Simulation summary

trigonal yttrium oxide fluoride, interstitial iron (Fe$_{i}$); r²SCAN with HSE06 band edges (remark: further charges may be stable); no. of unpaired electrons for defect charge +4: 4; no. of unpaired electrons for defect charge +2: 4; no. of unpaired electrons for defect charge +1: 3; no. of unpaired electrons for defect charge 0: 2
gallium orthovanadate (#12), interstitial oxygen (O$_{i}$); r²SCAN with HSE06 band edges; no. of unpaired electrons for defect charge +2: 0.00; no. of unpaired electrons for defect charge +1: 1; no. of unpaired electrons for defect charge 0: 0.00; no. of unpaired electrons for defect charge -2: 0.00
magnesium chromate(VI) (#63), chromium-on-magnesium antisite (CrMg); r²SCAN with HSE06 band edges; no. of unpaired electrons for defect charge +2: 2; no. of unpaired electrons for defect charge +1: 3; no. of unpaired electrons for defect charge 0: 4
alpha-trisilicon tetranitride, arsenic incorporated on the nitrogen sublattice (AsN), on the 6c site with fractional coordinates (0.0, 0.69, 0.04); r²SCAN with HSE06 band edges (remark: further charges may be stable); no. of unpaired electrons for defect charge -4: 0.00
fergusonite YNbO4 (C2/c), interstitial Nb; r²SCAN with HSE06 band edges; no. of unpaired electrons for defect charge +5: 0.00; no. of unpaired electrons for defect charge +4: 1; no. of unpaired electrons for defect charge +3: 0.00; no. of unpaired electrons for defect charge +2: 1; no. of unpaired electrons for defect charge +1: 0.00; no. of unpaired electrons for defect charge 0: 1
Al$_{7}$ScN$_{8}$ (#8), interstitial nitrogen (N$_{i}$); r²SCAN with HSE06 band edges; no. of unpaired electrons for defect charge +2: 1; no. of unpaired electrons for defect charge +1: 2; no. of unpaired electrons for defect charge 0: 1; no. of unpaired electrons for defect charge -1: 0.00; no. of unpaired electrons for defect charge -3: 0.00
La$_{3}$SbO$_{3}$ (#12), antimony vacancy (VSb); r²SCAN with HSE06 band edges; no. of unpaired electrons for defect charge +2: 1; no. of unpaired electrons for defect charge +1: 0.00
yttrium(III) fluoride (#176), sulfur incorporated on the fluorine sublattice (SF); r²SCAN with HSE06 band edges (remark: further charges may be stable); no. of unpaired electrons for defect charge +3: 0.00; no. of unpaired electrons for defect charge +2: 1; no. of unpaired electrons for defect charge +1: 2; no. of unpaired electrons for defect charge 0: 1; no. of unpaired electrons for defect charge -1: 0.00
Ca$_{2}$SrP$_{2}$ (#164), calcium vacancy (VCa); r²SCAN+rVV10 with HSE06 band edges; no. of unpaired electrons for defect charge +4: 0.00; no. of unpaired electrons for defect charge +3: 1; no. of unpaired electrons for defect charge +2: 0.00; no. of unpaired electrons for defect charge -1: 1; no. of unpaired electrons for defect charge -2: 0.00
BaGaAlTe4 (P4/nbm), Si on Ga's site; r²SCAN+rVV10 with HSE06 band edges; no. of unpaired electrons for defect charge +1: 0.00; no. of unpaired electrons for defect charge 0: 1
Ti$_{4}$Ag$_{2}$O$_{9}$ (#12), fluorine incorporated on the oxygen sublattice (FO), 4i Wyckoff site with reduced coordinates (0.48, 0, 0.14); r²SCAN with HSE06 band edges (remark: further charges may be stable); no. of unpaired electrons for defect charge +1: 0.00; no. of unpaired electrons for defect charge 0: 1
dolomite calcium magnesium dicarbonate, interstitial oxygen (O$_{i}$); r²SCAN with HSE06 band edges (remark: further charges may be stable); no. of unpaired electrons for defect charge +2: 0.00; no. of unpaired electrons for defect charge +1: 1; no. of unpaired electrons for defect charge 0: 0.00; no. of unpaired electrons for defect charge -2: 0.00